{"formula": "GaP/Si(001) heterojunction with In replacing an interfacial Si atom", "case": "1.69×10¹⁴ per cm²", "xc": "DFT (r2SCAN)", "energy relative to the main interface site (in place of Si, in the interior of Si) [eV]": 0.82, "energy relative to the main interface site (in place of Si, in the seventh atomic layer of Si) [eV]": 0.82, "energy relative to the main interface site (in place of Si, in the third atomic layer of Si) [eV]": 0.82, "energy relative to the main interface site (in place of Si, in the second atomic layer of Si) [eV]": 0.75, "energy relative to the main interface site (in place of Si, in the first atomic layer of Si) [eV]": 0.00}
{"formula": "Ni2B–β-Ga2O3(100) interface", "xc": "DFT (r2SCAN)", "interface energy [J/m²]": 2.51}
{"formula": "Mo3La/a-Al2O3 stack", "xc": "DFT (r2SCAN)", "remark": "a learned potential made the glass", "work function of the parted electrode [eV]": 2.601, "unrelaxed work of separation [J/m²]": 2.359}
{"formula": "amorphous Al0.6Mg0.4O1.3 on monolayer WS2", "xc": "dielectric-dependent PBE0", "remark": "a learned potential made the glass; this method failed its lab check", "calculated insulator gap [eV]": 6.855}
{"formula": "film of V6C5(0001) on TiAl(101)", "xc": "r²SCAN+rVV10", "work of separation [J/m²]": 5.37, "shortest distance across [Å]": 2.00, "contact potential [eV]": 1.15}
{"formula": "largely disordered Zn3Ti/a-HfSiO4 stack, with 2 O/nm² at the interface", "xc": "DFT (r2SCAN)", "remark": "a learned potential made the glass; this method failed its lab check", "effective work function [eV]": 4.223}
{"formula": "film of TbZn(110) on PdCoO2(01-12)", "xc": "r²SCAN+rVV10", "work of separation [J/m²]": 3.21, "shortest distance across [Å]": 2.14, "contact potential [eV]": -1.41}
{"formula": "junction between In0.0625Ga0.9375As0.8125P0.1875 and GaAs, coherently strained to (001)-oriented GaAs", "xc": "HSE06 with spin–orbit coupling", "electron barrier from the first layer into the second [eV]": -0.025, "hole barrier from the first layer into the second [eV]": -0.064, "calculated first layer's gap [eV]": 1.393, "calculated second layer's gap [eV]": 1.304}
{"formula": "film of Ag(110) on Mo3Si(110)", "xc": "r²SCAN+rVV10", "work of separation [J/m²]": 3.34, "shortest distance across [Å]": 2.71, "contact potential [eV]": 0.39}
{"formula": "a-Al0.8Ta0.2O1.46N0.16/GaN", "xc": "r²SCAN with hybrid band edges", "remark": "a learned potential made the glass", "hole barrier [eV]": 0.921}
{"formula": "film of SiS2(010) on InGa3N4(010) [wurtzite (11-20)]", "xc": "r²SCAN+rVV10", "work of separation [J/m²]": 0.46, "shortest distance across [Å]": 2.74, "interface dipole [eV]": -0.93}
{"formula": "film of BaF2(110) on RuO2(100)", "xc": "r²SCAN+rVV10", "remark": "this method missed its lab check", "static permittivity of the film's bulk crystal along the normal": 7.33, "electronic permittivity of the film's bulk crystal along the normal": 2.30}
{"formula": "CuAu(101) deposited on GaPO4(01−12)", "xc": "r²SCAN+rVV10 with HSE06 band edges", "electron barrier [eV]": 2.67}
{"formula": "film of SiO2(001) [I-42d] (distorted by relaxation) on bcc W(100)", "xc": "r²SCAN+rVV10", "remark": "carriers leaked into the film; an idealized interface; this method failed its lab check", "inverse interface capacitance with relaxed ions [m²/F]": -1.8, "added equivalent oxide thickness with relaxed ions [Å]": -0.6}
{"formula": "crystalline V3W on amorphous ZrO2 with 7 O/nm² between them", "xc": "r²SCAN with HSE06 band edges", "remark": "a learned potential made the glass; doubtful", "hole barrier [eV]": 3.948}
{"formula": "film of CuInO2(11-20) on SrCN2(01-12)", "xc": "r²SCAN+rVV10", "work of separation [J/m²]": 1.28, "shortest distance across [Å]": 2.21, "interface dipole [eV]": 1.24}